First-principles data

| Compound | Space group | Case | Theory | Remark | E_vac − E_CBM [eV] | expt. |
|---|---|---|---|---|---|---|
| GaAl2N3 | P-3m1 | (11-20) surface, 8.7 Å film | PBEsol | - | 4.13 | - |
| tetragonal gamma-LiAlO2 | - | (001) surface, 14.1 Å film | PBE0@PBE | - | 1.70 | - |
| trigonal TlAlPAs | P3m1 | (11-20) surface, 10.3 Å film | WC | - | 4.26 | - |
| rhombohedral ordered Cd0.5Zn0.5Se | R3m | (11-20) surface, 4.2 Å film | HSE06@PBE | - | 3.51 | - |
| orthorhombic PbCdS2 | Pmn2_1 | (100) surface, 5.8 Å film | HSE06 | - | 3.98 | - |
| SiSSe | - | free-standing 2D crystal | PBEsol | doubtful | 5.30 | - |
| ordered GaSe0.625Te0.375 | - | free-standing 2D crystal | PBEsol+D3(BJ) | doubtful | 3.81 | - |
| trigonal GaAl2AsSb2 | P3m1 | (11-20) surface, 6.4 Å film | LAK | - | 4.66 | - |
| rhombohedral ordered Sn0.25Si0.75 | R3m | (11-20) surface, 10.2 Å film, hydrogen-capped | PBE | - | 3.59 | - |
| GeSe2 | - | free-standing 2D crystal | PBEsol | - | 4.44 | - |
| tetragonal HfO2 | P4_2/nmc | (101) surface, 11.7 Å film | PBEsol | - | 2.58 | HfO2 (phase not stated): electron affinity = 2.7 eV |
| monoclinic ordered MoTe0.5S1.5 | Cm | free-standing 2D crystal, 2 layers | PBE+D3(BJ) | doubtful | 3.56 | - |
| W2Se3Te | C2/m | sheet, 1 layer | LAK | doubtful | 3.18 | - |
| MgS | - | (001) film, about 10 Å thick | PBE | - | 2.61 | - |
| KI | Pm-3m | (110) surface, 9.2 Å film | PBE | - | 2.00 | KI (Fm-3m): electron affinity = 1.1 eV |
| MnHgSeTe | P3m1 | (11-20) surface, 4.4 Å film | HSE06 | not the ground state; doubtful: this k-mesh is coarse for a metal | 3.71 | - |
| tetragonal CsTlClI | P4mm | (110) surface, 3.5 Å film | PBE | - | 2.06 | - |
| WMoO6 | Pm | sheet, 2 layers | HSE06@PBE | doubtful | 6.53 | - |
| monoclinic NaOH | P21/m | (010) surface, 8.4 Å film | PBEsol | - | 1.50 | - |
| trigonal B2AsSb | P3m1 | (11-20) surface, 7.1 Å film | PBE | - | 4.21 | - |
| monoclinic Sn3S4Se2 | C2/m | free-standing 2D crystal, 1 layer | PBE | - | 5.17 | - |
| zinc-blende CuCl | F-43m | (110) surface, 9.4 Å film | LDA | - | 4.46 | - |
| AlOF | Pmmn | sheet, 3 layers | PBEsol+D3(BJ) | - | 2.50 | - |
| monoclinic ordered YGa0.5Al0.5N2 | Cm | (010) surface, 5.2 Å film | HSE06@PBE | - | 2.25 | - |